Relaxed structures from a DFT study of Si on Al's site next to Zr on Al's site in Al2O3 (R-3c)

They can include metastable forms, forms that only their symmetry keeps from distorting, and reference structures, such as a clean host or a free molecule. Many lattices were held, and may come from another functional. Learned potentials proposed many of the starting structures, and made any amorphous part.

A supercell with the defect (30 Al, 48 O, 1 Si and 1 Zr atoms), relaxed in r2SCAN:
80
Lattice="4.7596 8.2438 0 9.5191 0 0 4.7596 -2.7479 -8.6642" pbc="T T T"
Al 9.518 0.001 -8.437
Al 14.263 0.005 -8.421
Al 11.907 4.133 -8.422
Al 16.66 4.11 -8.421
O 5.677 -1.38 -7.6
O 10.438 -1.371 -7.583
O 7.869 -0.11 -7.583
O 12.617 -0.101 -7.565
O 10.244 1.486 -7.583
O 14.978 1.49 -7.562
O 8.055 2.737 -7.565
O 12.834 2.772 -7.563
O 10.242 4.017 -7.599
O 15.018 3.987 -7.562
O 12.637 5.612 -7.565
O 17.391 5.611 -7.599
Al 7.111 1.369 -6.769
Al 11.905 1.402 -6.769
Al 9.517 5.497 -6.765
Al 14.295 5.477 -6.769
Al 7.11 -1.367 -6.298
Al 11.906 -1.4 -6.297
Al 9.537 2.77 -6.297
Al 14.277 2.749 -6.248
O 8.815 -1.436 -5.477
O 11.113 0.109 -5.478
O 8.628 1.328 -5.477
O 4.014 -1.494 -5.433
O 6.38 0.116 -5.448
O 13.331 1.372 -5.414
O 6.426 2.616 -5.414
O 11.187 2.659 -5.448
O 8.804 4.225 -5.433
O 13.558 4.258 -5.415
O 10.976 5.515 -5.433
O 15.747 5.47 -5.448
Si 9.518 0 -4.851
Al 4.73 -0.017 -4.571
Al 7.168 4.108 -4.571
Al 11.895 4.156 -4.571
Al 7.049 1.382 -4.08
Al 11.948 1.449 -4.08
Al 14.315 5.416 -4.08
Al 9.518 5.497 -4.118
O 3.267 -0.007 -3.272
O 5.404 1.272 -3.264
O 7.889 2.838 -3.271
O 12.674 2.929 -3.264
O 5.714 4.047 -3.264
O 12.635 5.418 -3.27
O 10.469 4.199 -3.249
O 7.918 5.322 -3.249
O 10.165 6.972 -3.249
O 7.647 0.018 -3.142
O 10.467 1.614 -3.141
O 15.199 6.616 -3.143
Al 4.758 2.749 -2.399
Al 9.529 2.891 -2.364
Al 7.255 6.79 -2.365
Al 11.769 6.811 -2.364
Zr 9.518 0.001 -2.334
Al 4.741 0.022 -1.921
Al 7.129 4.097 -1.921
Al 11.924 4.128 -1.92
O 1.768 -0.142 -1.073
O 4.018 1.504 -1.087
O 8.758 1.603 -1.071
O 6.207 2.73 -1.086
O 4.051 4.012 -1.087
O 8.78 4.052 -1.075
O 11.137 5.58 -1.076
O 13.271 6.786 -1.069
O 8.636 6.858 -1.076
O 6.334 -0.133 -1.007
O 10.996 2.826 -1.006
O 6.465 5.553 -1.007
Al 2.37 1.383 -0.262
Al 7.136 1.364 -0.262
Al 4.769 5.5 -0.261
Al 9.518 5.497 -0.218

A supercell with the defect (30 Al, 48 O, 1 Si and 1 Zr atoms), relaxed in HSE06:
80
Lattice="4.7596 8.2438 0 9.5191 0 0 4.7596 -2.7479 -8.6642" pbc="T T T"
Al 9.518 0.001 -8.435
Al 14.263 0.004 -8.421
Al 11.907 4.133 -8.421
Al 16.661 4.109 -8.421
O 5.678 -1.38 -7.6
O 10.438 -1.372 -7.584
O 7.868 -0.11 -7.583
O 12.617 -0.101 -7.565
O 10.245 1.487 -7.584
O 14.977 1.49 -7.562
O 8.056 2.736 -7.566
O 12.834 2.773 -7.562
O 10.242 4.016 -7.599
O 15.018 3.986 -7.562
O 12.638 5.613 -7.565
O 17.392 5.611 -7.599
Al 7.111 1.369 -6.77
Al 11.905 1.402 -6.77
Al 9.517 5.497 -6.766
Al 14.296 5.477 -6.77
Al 7.111 -1.366 -6.297
Al 11.905 -1.4 -6.297
Al 9.537 2.769 -6.297
Al 14.277 2.749 -6.247
O 8.816 -1.433 -5.477
O 11.109 0.108 -5.477
O 8.63 1.325 -5.476
O 4.014 -1.494 -5.434
O 6.38 0.116 -5.448
O 13.329 1.372 -5.413
O 6.426 2.615 -5.414
O 11.187 2.659 -5.447
O 8.805 4.225 -5.434
O 13.559 4.259 -5.414
O 10.976 5.515 -5.433
O 15.747 5.47 -5.447
Si 9.518 0 -4.849
Al 4.729 -0.017 -4.572
Al 7.168 4.107 -4.572
Al 11.896 4.157 -4.572
Al 7.049 1.38 -4.078
Al 11.946 1.45 -4.077
Al 14.317 5.417 -4.078
Al 9.518 5.497 -4.118
O 3.267 -0.007 -3.272
O 5.404 1.272 -3.263
O 7.889 2.838 -3.271
O 12.673 2.93 -3.262
O 5.714 4.047 -3.263
O 10.469 4.199 -3.25
O 12.635 5.417 -3.27
O 10.165 6.973 -3.25
O 7.917 5.321 -3.25
O 7.652 0.019 -3.139
O 10.465 1.609 -3.137
O 15.195 6.62 -3.14
Al 4.758 2.749 -2.399
Al 9.53 2.891 -2.366
Al 7.254 6.789 -2.367
Al 11.768 6.811 -2.366
Zr 9.518 0.001 -2.333
Al 4.74 0.022 -1.92
Al 7.129 4.096 -1.92
Al 11.925 4.128 -1.919
O 1.764 -0.142 -1.074
O 4.017 1.504 -1.087
O 8.759 1.6 -1.073
O 6.207 2.729 -1.086
O 4.052 4.012 -1.087
O 8.781 4.051 -1.076
O 11.138 5.581 -1.077
O 13.273 6.789 -1.071
O 8.635 6.858 -1.076
O 6.333 -0.133 -1.006
O 10.996 2.827 -1.005
O 6.466 5.553 -1.007
Al 2.37 1.383 -0.264
Al 7.136 1.363 -0.264
Al 4.769 5.5 -0.264
Al 9.518 5.497 -0.22

A supercell with the defect (30 Al, 48 O, 1 Si and 1 Zr atoms), relaxed in PBEsol:
80
Lattice="4.7596 8.2438 0 9.5191 0 0 4.7596 -2.7479 -8.6642" pbc="T T T"
Al 9.518 0.001 -8.434
Al 14.264 0.006 -8.418
Al 11.908 4.132 -8.419
Al 16.66 4.109 -8.418
O 5.678 -1.379 -7.601
O 10.439 -1.37 -7.583
O 7.87 -0.112 -7.582
O 12.616 -0.104 -7.567
O 10.243 1.487 -7.583
O 14.976 1.491 -7.561
O 8.059 2.737 -7.568
O 12.836 2.773 -7.562
O 10.241 4.016 -7.6
O 15.018 3.985 -7.561
O 12.635 5.615 -7.567
O 17.391 5.612 -7.6
Al 7.112 1.369 -6.772
Al 11.904 1.401 -6.772
Al 9.517 5.497 -6.767
Al 14.295 5.478 -6.772
Al 7.113 -1.367 -6.294
Al 11.904 -1.398 -6.294
Al 9.535 2.767 -6.293
Al 14.278 2.749 -6.244
O 8.815 -1.444 -5.471
O 11.12 0.113 -5.471
O 8.62 1.332 -5.47
O 4.016 -1.495 -5.434
O 6.382 0.116 -5.449
O 13.332 1.37 -5.416
O 6.427 2.618 -5.417
O 11.186 2.657 -5.448
O 8.804 4.227 -5.434
O 13.556 4.258 -5.417
O 10.975 5.514 -5.433
O 15.745 5.471 -5.449
Si 9.518 0 -4.823
Al 4.734 -0.016 -4.574
Al 7.165 4.112 -4.574
Al 11.893 4.152 -4.574
Al 7.057 1.385 -4.084
Al 11.946 1.44 -4.084
Al 14.309 5.422 -4.085
Al 9.518 5.497 -4.118
O 3.27 -0.008 -3.271
O 5.408 1.271 -3.267
O 7.888 2.842 -3.27
O 12.671 2.927 -3.266
O 5.713 4.051 -3.267
O 12.632 5.416 -3.27
O 10.469 4.197 -3.249
O 7.916 5.322 -3.249
O 10.166 6.974 -3.249
O 7.657 0.02 -3.141
O 10.463 1.605 -3.14
O 15.192 6.624 -3.143
Al 4.758 2.749 -2.404
Al 9.526 2.889 -2.366
Al 7.254 6.793 -2.366
Al 11.771 6.81 -2.366
Zr 9.518 0.001 -2.316
Al 4.742 0.023 -1.921
Al 7.128 4.097 -1.921
Al 11.925 4.127 -1.921
O 1.761 -0.144 -1.077
O 4.017 1.505 -1.089
O 8.762 1.598 -1.075
O 6.207 2.729 -1.088
O 4.053 4.012 -1.088
O 8.779 4.05 -1.072
O 11.14 5.579 -1.073
O 13.274 6.793 -1.073
O 8.636 6.861 -1.073
O 6.334 -0.136 -1.006
O 10.994 2.827 -1.005
O 6.468 5.554 -1.006
Al 2.369 1.383 -0.265
Al 7.136 1.362 -0.265
Al 4.77 5.501 -0.264
Al 9.518 5.497 -0.219

A supercell with the defect (30 Al, 48 O, 1 Si and 1 Zr atoms), relaxed in RPBE:
80
Lattice="4.7596 8.2438 0 9.5191 0 0 4.7596 -2.7479 -8.6642" pbc="T T T"
Al 9.518 0.001 -8.434
Al 14.262 0.005 -8.418
Al 11.908 4.134 -8.419
Al 16.661 4.108 -8.418
O 5.675 -1.38 -7.601
O 10.434 -1.37 -7.582
O 7.872 -0.108 -7.581
O 12.617 -0.099 -7.565
O 10.245 1.482 -7.581
O 14.977 1.487 -7.562
O 8.055 2.735 -7.566
O 12.832 2.774 -7.562
O 10.243 4.019 -7.6
O 15.021 3.988 -7.561
O 12.639 5.612 -7.565
O 17.393 5.609 -7.601
Al 7.111 1.368 -6.772
Al 11.905 1.402 -6.772
Al 9.517 5.497 -6.767
Al 14.296 5.477 -6.772
Al 7.114 -1.366 -6.293
Al 11.904 -1.397 -6.293
Al 9.535 2.767 -6.292
Al 14.278 2.749 -6.244
O 8.812 -1.44 -5.464
O 6.379 0.113 -5.451
O 11.118 0.108 -5.465
O 8.625 1.333 -5.463
O 15.75 5.47 -5.45
O 4.013 -1.491 -5.434
O 13.335 1.371 -5.416
O 6.425 2.621 -5.417
O 11.185 2.662 -5.45
O 8.802 4.223 -5.434
O 13.555 4.254 -5.417
O 10.979 5.514 -5.433
Si 9.518 0.001 -4.818
Al 4.734 -0.016 -4.574
Al 7.165 4.111 -4.574
Al 11.894 4.152 -4.574
Al 7.058 1.384 -4.085
Al 11.945 1.44 -4.085
Al 14.309 5.423 -4.086
Al 9.518 5.497 -4.119
O 3.265 -0.007 -3.271
O 5.409 1.275 -3.267
O 7.89 2.836 -3.27
O 12.673 2.924 -3.267
O 5.709 4.05 -3.267
O 12.636 5.42 -3.27
O 7.653 0.014 -3.15
O 10.466 4.199 -3.249
O 7.919 5.324 -3.249
O 15.199 6.624 -3.152
O 10.166 6.97 -3.249
O 10.46 1.611 -3.149
Al 4.758 2.749 -2.403
Al 9.525 2.891 -2.366
Al 7.256 6.793 -2.367
Al 11.771 6.808 -2.366
Zr 9.518 0.001 -2.319
Al 4.742 0.024 -1.922
Al 7.127 4.097 -1.922
Al 11.925 4.126 -1.921
O 1.76 -0.14 -1.075
O 4.015 1.502 -1.088
O 8.759 1.596 -1.073
O 6.21 2.729 -1.087
O 4.051 4.015 -1.088
O 8.776 4.053 -1.073
O 11.139 5.575 -1.073
O 13.277 6.791 -1.071
O 8.64 6.861 -1.073
O 6.333 -0.131 -1.007
O 10.998 2.825 -1.006
O 6.465 5.552 -1.007
Al 2.369 1.384 -0.264
Al 7.135 1.362 -0.264
Al 4.77 5.501 -0.263
Al 9.518 5.497 -0.219
